| Compound | Symmetry | Case | Functional | Remark | Result | measured |
|---|---|---|---|---|---|---|
| InAlSb2 | R3m | at 1.5 GPa | GGA-PBE | - | (V − V_0)/V_0 -3.213 % | - |
| CaMg2Sb2 | P-3m1 | - | GGA-PBEsol | without LO-TO splitting | maximum zone-center phonon frequency (no LO-TO splitting) 244 cm⁻¹ | - |
| Cs2PbO3 | Cmc21 | at 2 GPa | PET-MAD-S 1.6 (machine-learned potential) | doubtful | V/N 21.7 A^3/atom | - |
| BiLaO3 | R3c | - | rSCAN | doubtful: it includes the strain energy of another functional's geometry | ΔH_f -2.53 eV atom⁻¹ | - |
| octalithium silicate | P63cm | +1.5% shear strain between [11-20] and [1-100] | HSE06@PBE | - | computed E_g^dir 6.338 eV | - |
| Cs4Au6S5 | P31m | +4.5% biaxial strain in the (0001) plane | r²SCAN | - | effective mass of electrons 0.89 m_0 | - |
| BiScAl2O6 | I-42m | at 4 GPa | GGA-PBEsol | - | V/N 9.9 A^3/atom | - |
| hafnium titanate | Pmn21 | -3.6% biaxial strain in the (010) plane | GGA-PBEsol | - | V/N 17.7 A^3/atom | - |
| In2SeS | P-3m1 | +1% biaxial strain in the (0001) plane | PBE+D3(BJ) | - | lattice parameter a 3.985 Å; lattice constant c 16.28 Å; ρ_calc 5.054 g/cm³; mean nearest-neighbour (NN) spacing 2.601 Å; shortest S–neighbor distance in the first coordination shell 2.555 Å; maximum distance from S to its first-shell neighbors 2.555 Å | - |
| ZrTiS4 | P-3m1 | +2.4% biaxial strain in the (0001) plane, other dimensions held | PBE+D3(BJ) | without LO-TO splitting | maximum zone-center phonon frequency (no LO-TO splitting) 348 cm⁻¹ | - |
| Co2NiCu2 | Imm2 | +1% biaxial strain in the (010) plane | GGA-PBEsol | - | net spin moment 0.76 μB per atom | - |
| yttrium orthotantalate | P-4m2 | - | GGA-PBE | doubtful | effective mass of electrons 0.70 m_0 | - |
| Sc | Im-3m | - | r²SCAN | - | bulk elastic modulus 57 GPa | Sc (hcp, P63/mmc): bulk modulus 58.4 GPa (298 K) |
| Al2PCl | Pmn21 | - | MACE-MPA-0 (machine-learned potential) | - | bulk elastic modulus 21 GPa | - |
| CePdBi | F-43m | - | GGA-PBEsol | - | V/N 25.5 A^3/atom | - |
| Y3Ni2Si3 | Cmcm | - | GGA-PBE | - | maximum spin magnetic moment on a single atom 0.000 Bohr magnetons | - |